Compound	Symmetry	Functional	Bulk modulus [GPa]
TaMnCo6	Fm-3m	r2SCAN	192